{"compound": "GaSb3Se2Te4", "space_group": "Cm, No. 8", "method": "PBE+D3(BJ)", "remark": "doubtful: the cells may differ in a second way, such as a distortion that only some of them made, so their differences needn't come from the stated change", "mean distance d_avg of the 3 nearest atoms from the Ga site [Å]": 2.648}
{"compound": "BaSrGa2As2", "space_group": "Pm", "method": "GGA-PBEsol", "mean distance d_avg of the 3 nearest atoms from the Ga site [Å]": 2.653}
{"compound": "CaTlGaN2", "space_group": "Cm, No. 8", "method": "GGA-PBEsol", "mean distance d_avg of the 3 nearest atoms from the Ga site [Å]": 2.047}